N2O4 [No. 14] / r2SCAN+rVV10 / incompressibility: 13 GPa; vs measured: N2O4 (ionic nitrosonium nitrate, orthorhombic, Pna21): bulk modulus = 45.2 GPa (298 K, Birch-Murnaghan fit, extrapolated to zero pressure, X-ray diffraction compression)
RaBa12O6(O2)7 [No. 139] / r2SCAN / calculated Eg: 2.0 eV
ZnCoSe2 [No. 122] / HSE06 / calculated Eg (direct): 3.03 eV / calculated energy gap including spin-orbit interaction: 2.98 eV
BaAc2Al2TiO9 [No. 65] / r2SCAN / ΔEf: -3.5 eV per atom